First-principles data

| crystal | symmetry | system | functional | remark | result | experiment |
|---|---|---|---|---|---|---|
| PtAu3 | C2/m | (010) surface, 8.5 Å film | RPBE | doubtful: it includes the strain energy of another functional's geometry | surface energy 1.16 J/m² | - |
| tetragonal Ta2NaKO6 | P4/mmm | N replacing O (4-fold site), 1 in 24 | PBEsol | - | substitution energy 5.24 eV | - |
| orthorhombic Al4NiPtCo2 | Amm2 | - | vdW-DF-C09 | doubtful: it relaxed to a cell whose proportions differ from the given one's by over 8% | calculated band gap 0.00 eV | - |
| orthorhombic MoNbGe4 | Pmc21 | Sn replacing Ge (site 1 of 4), 12.5% Sn | PBEsol | - | lattice constant a 3.480 Å; lattice constant b 8.805 Å; lattice constant c 6.494 Å; mean distance from the doped site to its 10 nearest neighbours 2.901 Å; change in volume per atom 3.343 % | - |
| tetragonal Ru2LaSi2 | I4/mmm | Pt replacing Ru, 1 in 10 | PBE | - | substitution energy -0.74 eV | - |
| wurtzite CdTe | P63mc | neutral Cd vacancy, 36-atom cell | PBE+D3(BJ) | doubtful | net spin moment of the cell 0.498 μB; largest spin moment on one atom 0.042 μB | - |
| KNaH2 | - | (110) film, about 10 Å thick ({100} on the underlying cubic axes), with Rb for the outermost K | LAK | - | ionization energy 3.35 eV | - |
| trigonal SnSi2Ge3 | P3m1 | Al replacing Sn, 1 in 4 | LDA | doubtful: it includes the strain energy of another functional's geometry | substitution energy 0.08 eV | - |
| monoclinic ordered W0.5Mo0.5S2 | Cm | - | PBE+D3(BJ) | - | volume 17.3 Å³ per atom | - |
| Al2ZnO4 spinel | - | neutral antisite Al on the Zn sublattice, 28-atom cell, from the pure elements | PBEsol | - | formation energy -0.27 eV | - |
| alpha-MoO3 | - | free-standing 2D crystal, 2 layers | RPBE | - | ionization energy 8.13 eV | MoO3 (Pnma): ionisation energy = 9.5 eV |
| B2 MgAu | - | (110)-oriented surface, 4.6 Å film | optB86b-vdW | - | work function 4.02 eV | - |
| rhombohedral InCdScO4 | R3m | (11-20)-oriented surface, 3.5 Å film | PBE | - | calculated smallest direct gap 1.840 eV | - |
| rhombohedral BiSbSeTe2 | R3m | Pb replacing Sb, 1 in 7 | PET-OMAD-S+D3(BJ) (machine-learned potential) | - | substitution energy -0.35 eV | - |
| orthorhombic AlIn3P2As2 | Pmm2 | - | HSE06@PBE | - | calculated widest gap near the Fermi level 1.213 eV; calculated gap between filled and empty levels 1.213 eV | - |
| cubic Ti3ScN4 | Pm-3m | - | PBE | - | volume 10.0 Å³ per atom | - |